Sr5B4TeO14 [P4/mnc] | DFT-r2SCAN | magnetic moment 0.00 μB per atom
triclinic CsKGeS2 [P-1] | r²SCAN+rVV10 | calculated band gap 2.09 eV
tetragonal PrAgOSe [P4/nmm] | DFT-HSE06 | density 7.20 g/cm³ | energy above competing phases -18 meV/atom
ScNbN2 [P63/mmc] | DFT-r2SCAN | formation energy -1.88 eV per atom
monoclinic Ag4CdGe2S7 [Cc] | DFT-HSE06 | calculated band gap 1.87 eV
BaSm5Al3Si9ON20 [P1] | DFT-r2SCAN | density 5.24 g/cm³ | energy above competing phases 25 meV/atom; vs expt.: BaSm5Al3Si9ON20 (trigonal): density 5.236 g/cm³ (200 K, calculated from lattice parameters)
rhombohedral Zr3O [R-3c] | r²SCAN+rVV10 | shear modulus 66 GPa | Young's modulus 172 GPa
orthorhombic LuInO3 [Ibca] | DFT-HSE06 | formation energy -2.62 eV per atom
orthorhombic AlSiCN(110) surface [Pmn2_1], slab: large | the study of adsorption in HSE06 (starting from r²SCAN's structures) | adsorption energy of H by HSE06 -1.04 eV
cubic Li4Zr3S8 [P4_132] | DFT-r2SCAN | magnetic moment 0.00 μB per atom
fergusonite LaNbO4 [C2/c], Vac_{La}^0 center | DFT-r2SCAN | change of the net moment by a vacancy 1 μB
tetragonal LaAg5F8 [I-4m2] | DFT-r2SCAN | formation energy -2.07 eV per atom
cubic Er3AlN [Pm-3m] | DFT-r2SCAN (remark: 4f moments left out) | magnetic moment 0.00 μB per atom
hexagonal VW7S16 [P-6m2] | HSE06+D3 | magnetic moment 0.02 μB per atom
orthorhombic TiAlGe(111) surface [Cmcm] | DFT-r2SCAN | work function 4.15 eV
monoclinic InVTe2O8 [P2_1/c], scheme: MBD-FI, parts: layers | HSE06 without dispersion (on r²SCAN+U+rVV10's structures) | exfoliation energy in HSE06 without a dispersion term 5.2 meV/Å²
ZrNbN [P4/nmm] | DFT-PBEsol | mean surface energy of the equilibrium shape 2.105 J/m² | share of the equilibrium shape on its main form of face 41 % | flatness of the equilibrium shape 1.03 | elongation of the equilibrium shape 1 | sphericity of the equilibrium shape 0.88 | formation energy of a 5 nm particle -0.990 eV per atom
orthorhombic InSiAs [Imm2] | DD-RSH-CAM with spin-orbit coupling | calculated excess of the least direct gap over the band gap by DD-RSH-CAM 0.14 eV
orthorhombic La3GaOS5 [Pnma] | DFT-r2SCAN | bulk modulus 76 GPa
orthorhombic Rb2SnP2 [Ibam] | DFT-r2SCAN | formation energy -0.48 eV per atom
monoclinic Ti5In2 [P2_1/m] | DFT-r2SCAN | magnetic moment 0.00 μB per atom
CaMgGe2O6 [C2/c] | DFT-HSE06 | calculated band gap 5.17 eV
stephanite (Ag5SbS4), (111) surface | r²SCAN+rVV10 | surface energy 0.49 J/m²
monoclinic Mn3Ga2O8 [C2/m] | DFT-HSE06 | calculated least direct gap 2.64 eV
cubic Ca2Ni21B6 [Fm-3m] | DFT-r2SCAN | density 7.77 g/cm³ | energy above competing phases 40 meV/atom | cohesive energy 5.01 eV/atom | states at Fermi level 0.60 per eV per atom
orthorhombic BaAl4O7 [Pnma] | DFT-r2SCAN | electronic permittivity 2.79 | lowest optical vibration at Γ 43 cm⁻¹ | highest vibration at Γ, with the longitudinal shift 985 cm⁻¹
rhombohedral Ag8OsV7F48 [R-3] | DFT-r2SCAN | bulk modulus 17 GPa
TiPd5Si [P4/mmm] | r²SCAN+rVV10 | elongation of the equilibrium shape 1 | flatness of the equilibrium shape 1.03 | mean surface energy of the equilibrium shape 2.042 J/m² | formation energy of a 5 nm particle -0.458 eV per atom | sphericity of the equilibrium shape 0.95
orthorhombic Cs2HfSe3 [Cmcm] | r²SCAN+rVV10 | formation energy -1.62 eV per atom
Sr2Ti3Nb4O18 [P21/c] | DFT-r2SCAN | magnetic moment 0.00 μB per atom
Ta2O5 [Pmmn], (110) surface | DFT-r2SCAN | ionization energy 6.80 eV
tetragonal NaAlPo2 [I4/mcm] | r²SCAN+rVV10 | volume 30.9 Å³ per atom